First-principles data

W2Mo [P-3m1], (10-10) surface, 15.4 Å film / EAM (force field) / surface energy per unit area 2.99 J/m²
CaCd2As2 [P-3m1] / PBE0@PBE / theoretical Eg (direct) 1.427 eV
anatase-type zirconia [I4₁/amd], (001) surface plane, slab thickness = 8.1 Å / SevenNet-0+D3(BJ) (machine-learned potential) / surface energy per unit area 1.32 J/m² [measured: ZrO2 (phase not stated): mean surface energy 0.6 J/m²]
ordered NbS₀.₇₅Se₁.₂₅ [P3m1] / PBE+D3(BJ) / unit-cell edge length a 3.379 angstrom / cell length c 23.80 angstrom
TaMoS4 [P-6m2], W substituting for Mo, under +1% of biaxial strain in the (0001) plane, 1 in 4 / LDA (remark: doubtful: it includes the strain energy of another functional's geometry) / energy of substitution 0.16 eV
Sn₃ZnO₄ [Pmm2], two-dimensional structure, layer count 2 / LDA (remark: doubtful) / EA 3.64 eV
Li₂ScAg₂ [C2/m], (110) surface plane, slab thickness = 6.9 Å / PBEsol / vacuum work function 2.89 eV
ordered InSe₀.₇₅S₀.₂₅ [P3m1] / r²SCAN+D4 / theoretical width of the largest electronic gap close to EF 0.895 eV / theoretical energy separation between the highest filled and lowest empty states 0.895 eV
cobalt, (111) thin film, approx. thickness 14 Å, Rh instead of the outermost Co / PBE / vacuum work function 5.19 eV
NaGeNO [Pca2₁], (100) surface plane, slab thickness = 14.0 Å / PBEsol / EA 3.23 eV
ordered MnSe₀.₅Te₀.₅ [P4mm] / LDA (remark: doubtful: it includes the strain energy of another functional's geometry) / enthalpy of formation -0.02 eV per atom
CdZnSnO₄ [Pmc2₁] / MACE-MPA-0+D3(BJ) (machine-learned potential) (remark: doubtful: it relaxed to a cell whose proportions differ from the given one's by over 8%) / enthalpy of formation -1.59 eV per atom
InAl2N3 [P63mc], C substituting for N (next to 1 Al and 3 In), 1 in 18 / PBE (remark: doubtful) / M_tot per cell 0.120 μ_B / highest spin moment of any atom 0.045 μ_B
SnPtS2Se2 [Pm], Sb substituting for Se (next to 2 Pt and 1 Sn), 1 in 8 / LDA (remark: doubtful: it includes the strain energy of another functional's geometry) / energy of substitution 0.53 eV
platinum / r²SCAN (remark: doubtful) / DOS within ~0.4 eV of EF 1.493 states/eV per atom
TiNiSi₂ [Pmmn], (001) surface plane, slab thickness = 9.7 Å / RPBE / DOS within ~0.2 eV of EF 0.708 states/eV per atom
HfZrSi₂O₈ [I4̄m2], neutral Si monovacancy (V_Si) (site 1 of 2), supercell size: 36 atoms / PBE / M_tot per cell 3.999 μ_B / highest spin moment of any atom 0.695 μ_B
rutile vanadium dioxide [P4₂/mnm], (100) surface plane, slab thickness = 11.3 Å / r²SCAN / vacuum work function 5.97 eV [measured: VO2 (P21/c): work function 4.81 eV]
ordered Ge₀.₂₅Si₀.₇₅O₂ [C2], substitutional Ag on the Si site (Ag_Si) (site 2 of 2), 1 out of 6 / SevenNet-l3i5 (machine-learned potential) / energy of substitution 10.86 eV
Ta₃Mo₂C₅ [C2/m], substitutional Zr on the Ta site (Zr_Ta) (site 1 of 2), 1 out of 9 / PBEsol / energy of substitution -0.78 eV
Ta₂NbN₃ [P6̄] / PBEsol / unit-cell edge length a 5.188 angstrom / cell length c 2.896 angstrom
GaBP₂ [Pmc2₁] / PET-MAD-S 1.6 (machine-learned potential) / V/N 15.6 Å³/atom
Zn₆Te₅Se [P31m], substitutional In on the Zn site (In_Zn) (site 3 of 3), with 16.7% indium / r²SCAN / unit-cell edge length a 7.460 angstrom / cell length c 7.276 angstrom / average of the 4 shortest interatomic distances from the doping site 2.910 angstrom / relative change in volume per atom 6.169 %
Ga₃BP₄ [P4̄3m] / PBE (remark: doubtful: it includes the strain energy of another functional's geometry) / ΔH_mix relative to BP (F4̄3m) and GaP (F4̄3m) 140.3 meV atom⁻¹